Within HSE06 on r²SCAN geometries, an O atom (bonded to 1 Ga and 2 Zn; 3.99 Å from the defect) at interstitial H (charge +1; as a hydroxyl; nearest metals Zn at 2.3 Å, Ga at 2.4 Å, Ga at 2.8 Å, Zn at 3.0 Å and Zn at 3.1 Å) in amorphous Ga-Zn oxide (Ga:Zn = 1:2) (remark: such values missed their lab check; a learned potential made the glass; includes a lasting rearrangement of the glass) is found to have a C_Q(¹⁷O) of 5.22 MHz.
An O atom (bonded to 1 In and 3 Zn; 2.80 Å from the defect) at interstitial H (charge -1; as H on metal; nearest metals In at 2.0 Å, In at 2.1 Å, Zn at 2.4 Å, Zn at 2.6 Å and Zn at 2.7 Å) in non-crystalline In-Zn oxide of metal composition In:Zn = 1:3 was studied in HSE06 on r²SCAN geometries (remark: such values missed their lab check; a learned potential made the glass; usually not the lowest form at this charge), where its C_Q(¹⁷O) equals -0.85 MHz.
An O atom (bonded to 1 In and 3 Zn at 1.94 to 2.06 Å) in amorphous indium gallium zinc oxide with an atomic ratio of In:Ga:Zn = 1:1:2 (melt-quench model no. 3, without defects) was studied in r²SCAN with semicore states (remark: such values missed their lab check; a learned potential made the glass; the sign means little, as η is near 1), where its C_Q(¹⁷O) equals 2.53 MHz.
An O atom (bonded to 1 Ga and 2 Zn; 3.45 Å from the defect) at an O vacancy holding one H (charge +1; as H on metal; the missing O was bonded to 1 Ga and 3 Zn; nearest metals Ga at 1.8 Å, Zn at 2.1 Å, Zn at 2.3 Å, Zn at 2.8 Å and Zn at 2.9 Å) in a-InGaZnO4 (cooling rate 270 K/ps) was studied in LAK on r²SCAN geometries (remark: such values missed their lab check; a learned potential made the glass), where its C_Q(¹⁷O) equals 3.72 MHz.
Within r2SCAN, an O atom (bonded to 1 In and 2 Zn; 2.60 Å from the defect) at an O vacancy (charge +2; the missing O was bonded to 2 In and 2 Zn; nearest metals Zn at 1.9 Å, In at 2.2 Å, In at 2.3 Å, Zn at 2.5 Å and In at 3.6 Å) in amorphous indium gallium zinc oxide with an atomic ratio of In:Ga:Zn = 3:1:2 (remark: such values missed their lab check; a learned potential made the glass) is found to have a C_Q(¹⁷O) of 2.75 MHz and a quadrupole asymmetry parameter η of 0.84.
An O atom (bonded to 2 In and 2 Zn; 3.42 Å from the defect) at an O vacancy holding one H (charge -1; as H on metal; the missing O was bonded to 4 Zn; nearest metals Zn at 1.8 Å, Zn at 1.9 Å, Zn at 2.1 Å, Zn at 2.7 Å and Zn at 3.1 Å) in amorphous In-Zn oxide (In:Zn = 1:5) was studied in HSE06 on r²SCAN geometries (remark: such values missed their lab check; a learned potential made the glass; it may ionize in a larger cell; metals trap two of the electrons, and in HSE06 such forms are almost never as stable as charge +1), where its C_Q(¹⁷O) equals -2.72 MHz.
Within HSE06 on r²SCAN geometries, an O atom (bonded to 3 In; to 4 In without the defect; 3.66 Å from the defect) at interstitial H (charge +1; as a hydroxyl; nearest metals In at 2.5 Å, In at 2.6 Å, In at 2.7 Å, In at 2.7 Å and In at 2.7 Å) in In2O3 (amorphous) (remark: such values missed their lab check; a learned potential made the glass) is found to have a C_Q(¹⁷O) of 5.67 MHz.
Within LAK on r²SCAN geometries, an O atom (bonded to 4 In; 2.63 Å from the defect) at an O vacancy holding one H (charge +1; as H on metal; the missing O was bonded to 3 In; nearest metals In at 2.1 Å, In at 2.1 Å, In at 2.1 Å, Ga at 3.5 Å and In at 3.8 Å) in amorphous indium gallium zinc oxide with an atomic ratio of In:Ga:Zn = 3:1:1 (remark: such values missed their lab check; a learned potential made the glass) is found to have a C_Q(¹⁷O) of -3.18 MHz.
An O atom (bonded to 3 In; 2.67 Å from the defect) at interstitial H (charge -1; as a hydroxyl; nearest metals Ga at 2.4 Å, In at 2.7 Å, In at 2.7 Å, In at 2.8 Å and In at 2.8 Å) in amorphous In-Ga-Zn oxide (In:Ga:Zn = 2:1:1) was studied in r2SCAN (remark: such values missed their lab check; a learned potential made the glass; metals trap two of the electrons, and in HSE06 such forms are almost never as stable as charge +1), where its C_Q(¹⁷O) equals 4.59 MHz and its quadrupole asymmetry parameter η equals 0.61.
Within r2SCAN, an O atom (bonded to 2 In and 2 Zn; 3.13 Å from the defect) at an O vacancy (charge 0; the missing O was bonded to 1 In, 1 Ga and 1 Zn; nearest metals Ga at 1.6 Å, Zn at 1.7 Å, In at 2.3 Å, In at 3.0 Å and Zn at 3.1 Å) in amorphous indium gallium zinc oxide with an atomic ratio of In:Ga:Zn = 4:2:3 (remark: such values missed their lab check; a learned potential made the glass) is found to have a C_Q(¹⁷O) of -2.91 MHz and a quadrupole asymmetry parameter η of 0.54.
An O atom (bonded to 4 In; 3.08 Å from the defect) at an O vacancy holding one H (charge +1; as H on metal; the missing O was bonded to 2 In and 1 Ga; nearest metals In at 1.9 Å, In at 2.1 Å, Ga at 2.6 Å, Ga at 3.1 Å and Ga at 3.3 Å) in amorphous In-Ga oxide (In:Ga = 2:1) was studied in HSE06 on r²SCAN geometries (remark: such values missed their lab check; a learned potential made the glass), where its C_Q(¹⁷O) equals 1.82 MHz.
An O atom (neighbours Ga at 1.91 Å (which has 5 O), In at 2.12 Å (6 O), In at 2.13 Å (5 O); 2.78 Å from the defect) at an O vacancy (charge 0; the missing O was bonded to 1 In and 2 Ga; nearest metals In at 1.5 Å, Ga at 1.8 Å, Ga at 2.5 Å, Ga at 3.4 Å and Ga at 3.7 Å) in amorphous In-Ga oxide (In:Ga = 1:5) was studied in HSE06 on r²SCAN geometries (remark: such values missed their lab check; a learned potential made the glass), where its C_Q(¹⁷O) equals 3.28 MHz and its quadrupole asymmetry parameter η equals 0.78.